According to PBEsol ΔSCF on r2SCAN+rVV10 geometries, a surface Zn atom (bonded to 3 O, and to 3 F of the adsorbate; 1.5 Å below the adsorbate-free surface's top heavy atom) beside reacted MoF6 (turned into F6MoO (with O from the slab, on Zn)) on hydroxylated w-ZnO(10-10), 3.0 OH_t + 3.0 OH_b + 3.0 H2O per nm² (at a coverage of 0.75/nm²) (remark: its lab check passed, but had no case like this; other products may be lower) has a Zn 2p3/2 binding energy shift relative to the substrate peak of 0.18 eV.

At the r2SCAN ΔSCF on r2SCAN+rVV10 geometries level, a Zn atom (bonded to 2 C, and to N of the surface) of intact adsorbed ZnEt2 on β-Si3N4(10-10) with 4.5 NH2 and 4.5 NH per nm² (coverage 0.76 per nm²) (remark: not checked against measurements) shows a Zn 2p3/2 core-level shift vs. Zn bonded to 2 C in gas-phase diethylzinc of -2.76 eV, an initial-state part of the Zn 2p3/2 shift (relative to Zn bonded to 2 C in gaseous ZnEt2) of -1.57 eV and a final-state (screening) part of the Zn 2p3/2 shift (relative to Zn bonded to 2 C in gaseous ZnEt2) of -1.19 eV.

At the r2SCAN ΔSCF on r2SCAN+rVV10 geometries level, a Zn atom (in C2H5Zn; bonded to C, and to 2 Ti of the surface) of the adsorbed product of the step ZnEt2 → ZnEt* + Et* on bare TiN(100) (coverage 0.86 per nm²) (remark: not checked against measurements; the product may have lower forms) shows a work-function-corrected Zn 2p3/2 core-level shift relative to Zn bonded to 2 C in gaseous ZnEt2 (adsorbate-free surface Φ added) of -4.29 eV, an initial-state part of the Zn 2p3/2 shift (relative to Zn bonded to 2 C in gaseous ZnEt2, after adding the adsorbate-free surface's work function) of -1.46 eV and a final-state (screening) part of the Zn 2p3/2 shift (relative to Zn bonded to 2 C in gaseous ZnEt2, after adding the adsorbate-free surface's work function) of -2.83 eV.